1. trigonal niobium subnitride (P-31m), Ag replacing Nb: PBEsol on r²SCAN geometries (remark: not checked against measurements) solution energy (against bulk Ag and bulk Nb) 3.32 eV
2. an extra Sn atom in amorphous Al2O3, charge +1, Fermi level at mid-gap, mean over cells' lowest sites: r²SCAN (remark: not checked against measurements; a learned potential made the glass) solution energy (against bulk Sn) 2.44 eV, solution energy (against a free Sn atom) -0.69 eV